Computed values

crystal; system; method; intrinsic atomic orbital charge on Pd [e]; intrinsic atomic orbital charge on the acetate ligand [e]; mean intrinsic atomic orbital charge per water ligand [e]; intrinsic atomic orbital charge on the hydroxide ligand [e]; intrinsic atomic orbital charge on the most positive H [e]
aqueous [Pd(C2H3O2)(OH)(H2O)2]; "square planar, singlet, ligand bound by 1 carboxyl O; ligand, in any protonation state: acetate"; ωB97M-V/SMD//B3LYP-D4 with no outer waters; 0.98; -0.60; 0.11; -0.60; 0.445